{"formula": "monoclinic hafnia", "case": "complex of an oxygen vacancy defect and indium on the hafnium site, on O bonded to 3 Hf at 2.08 Å on average, magnetization 1 μB per cell at charge +2 and 0 μB per cell at charge +1", "xc": "HSE", "remark": "such values missed their lab check", "effective phonon energy (charge +2, along the +2/+1 configuration coordinate) [meV]": 27, "relaxation energy (charge +1, from the geometry of charge +2) [eV]": 1.36, "Huang Rhys factor (charge +1, from the geometry of charge +2)": 39, "effective phonon energy (charge +1, along the +2/+1 configuration coordinate) [meV]": 30, "emission width at 0 K (electron capture at charge +2) [eV]": 0.57}
{"formula": "wurtzite GaN", "sg": "P63mc", "case": "Ca on Ga's site next to interstitial H, net spin 1 μB at charge +1 and 0 μB at charge 0", "xc": "HSE", "remark": "such values missed their lab check", "effective phonon energy (charge +1, along the +1/0 configuration coordinate) [meV]": 30, "relaxation energy (charge 0, from the geometry of charge +1) [eV]": 0.63, "Huang Rhys factor (charge 0, from the geometry of charge +1)": 16, "effective phonon energy (charge 0, along the +1/0 configuration coordinate) [meV]": 35, "emission width at 0 K (electron capture at charge +1) [eV]": 0.41}
{"formula": "β-silicon nitride", "sg": "P6_3/m", "case": "phosphorus on the nitrogen site, nitrogen site having 3 silicon neighbours, mean distance 1.74 Å, excess of spin-up over spin-down worth 1 μB at charge +1 and 0 μB at charge 0, charge +1 relaxed to a metastable form", "xc": "HSE", "remark": "one charge is never the lowest (negative U); one vibration describes it poorly; such values missed their lab check", "effective phonon energy (charge +1, along the +1/0 configuration coordinate) [meV]": 24, "Huang Rhys factor (charge 0, from the geometry of charge +1)": 38, "effective phonon energy (charge 0, along the +1/0 configuration coordinate) [meV]": 25, "emission width at 0 K (electron capture at charge +1) [eV]": 0.46}